Simulation summary

the B-on-Si defect in atomic layer 1 (site 1, next to 4 Si atoms) of the Si/amorphous Ni$_{0.50}$Si$_{0.50}$ junction, sample 3 was studied in r²SCAN (our DFT code, unrelaxed, k points: 3), where its bulk-to-site segregation energy equals -0.11 eV and its Φ$_{Bn}$ shift equals 0.166 eV. Within r²SCAN (VASP, four layers), the -4.9%-strained Re/Ir/Pd(111) surface (one Re layer) with adsorbed oxygen is found to have an adsorption energy ΔE_O at θ = 1/4 ML of -3.15 eV and an adsorption energy E$_{ads}$ of the O added between 1/4 and 1/2 ML of -3.07 eV. Within r²SCAN (our DFT code, on a learned potential's structure, grain ang: 14, mesh ang: 32, relaxed ang: 10), a Σ27(115) Cu GB with O_i in cavity 1 is found to have a grain boundary segregation energy per defect of -0.9 eV. Within HSE06 (VASP, on a learned potential's structure), S migration from O via Si⁴⁺ to S substituting for O in amorphous SiO$_2$ (model E, site 31, Si–O–Si angles 120° and 120°) is found to have a reaction energy of the hop of -0.810 eV and an E$_{mig}$ of 1.30 eV. Within HSE06+SOC, As for Si in plane 1 (site 3, with 4 Ti and 2 Si as neighbours) at a contact of amorphous Ti0.50Si0.50 on Si, sample 7 is found to have a bulk-to-site segregation energy of -1.29 eV and a Φ$_{Bn}$ shift of -0.04 eV. Within HSE06 (CP2K, on a learned potential's structure, mesh: 2), H hopping along Si⁰-Si³⁺-O at a Si(110)/SiO2 interface, model H (entry 52: Si-Si 2.31 Å, Si-O-Si 146°) is found to have an E$_{mig}$ of 1.41 eV. the B-on-Si defect in atomic layer 5 (site 2, next to 4 Si atoms) of the Si/amorphous Ti$_{0.50}$Si$_{0.50}$ junction, sample 20 was studied in HSE06+SOC, where its bulk-to-site segregation energy equals -0.43 eV and its Φ$_{Bn}$ shift equals 1.362 eV. chemisorbed O on 1 ML Al/Rh(111) was studied in the mean of r²SCAN and BEEF-vdW, where its adsorption energy ΔE_O at θ = 1/4 ML equals -4.72 eV, its adsorption energy E$_{ads}$ of the O added between 1/4 and 1/2 ML equals -4.60 eV, its E$_{ads}$(O) from 1/2 to 1 ML equals -4.73 eV, its work function change at 1/4 ML equals 0.29 eV, its O–surface stretching frequency at 1/4 ML equals 481 cm-1 and its surface–subsurface layer swap energy with adsorbed O equals 1.0 eV atom⁻¹. Within HSE06 (VASP, on relaxed structures, arrangements: 3, test path: True), the O–Si⁴⁺–O hop of Na around site 90 (∠Si–O–Si = 141° and 158°) in model A of a-SiO$_2$ is found to have an E$_{mig}$ of 0.91 eV. the Si jump along O-Si⁴⁺-O around site 19 (Si-O-Si bond angles of 144° and 155°) in Si(001)/SiO$_2$ interface model A strained by +0.7% was studied in HSE06 (VASP, on relaxed structures, cutoff ev: 600, fock grid: Normal, force limit: 0.015, mesh: 3), where its reaction energy of the hop equals 1.19 eV. phosphorus migrating along Si⁰-Sn-O at the tin-substituted Si²⁺ site of the interface between (001)-oriented silicon and SiO$_2$ (structure A, entry no. 32, 2.36 Å Si-Si bond, 142° Si-O-Si angle) was studied in HSE06, where its formation energy E$_f$ relative to the atom in bulk crystalline Si equals 0.67 eV. O-covered Ru(0001) prepared by dosing 3 L of O$_2$ at 350 K was studied in the mean of r²SCAN and BEEF-vdW, where its differential adsorption energy of atomic oxygen at the coverage reached equals -2.26 eV and its average O adsorption energy equals -2.79 eV. Within r²SCAN (VASP, unrelaxed, k points: 4, spin orbit: False), the In-doped a-Ti$_{0.50}$(Si,Ge)0.50/Si$_{0.5}$Ge$_{0.5}$ contact (sample 10, dopant on Ge site 3 in plane 4, with 2 Ge and 2 Si neighbors) is found to have a bulk-to-site segregation energy of -0.24 eV and a Φ$_{Bn}$ shift of 0.539 eV. Within r²SCAN (our DFT code, on a learned potential's structure, grain ang: 18, mesh ang: 32, relaxed ang: 12), the rhodium Σ19(331) boundary with S incorporated interstitially at position no. 1 is found to have a grain boundary segregation energy per defect of -1.46 eV and a grain boundary energy of -0.16 J/m². oxygen on a monolayer of Rh on Pt(111), after 7 L of O2 at 600 K was studied in kinetic Monte Carlo on r²SCAN (VASP), where its O coverage equals 0.20 ML. carbon diffusing through the Si⁰-Si³⁺-O linkage in model H of the SiO$_2$/Si(110) interface (entry 38, with Si-Si distance 2.33 Å and Si-O-Si bond angle 137°) was studied in PET-MAD (a learned potential), where its reaction energy of the hop equals 4.46 eV.